Calculated properties

* a-SiO2, one Cl2 molecule, most favorable site in one cell, center to nearest glass atom 3.43 Å before insertion, shortest contact after insertion 2.90 Å for Cl–O, no thermal motion: r2SCAN+rVV10 (remark: a learned potential made the glass) Bader charge q_mol of the molecule 0.00 e, intramolecular bond distance 1.986 angstrom, maximum atomic displacement of the glass 0.05 angstrom, E_strain (glass) 0.01 eV